Computed values

r2SCAN+D3(BJ) run on Sn2S3Se (C2/m) finished: volume per atom = 24.0 A^3/atom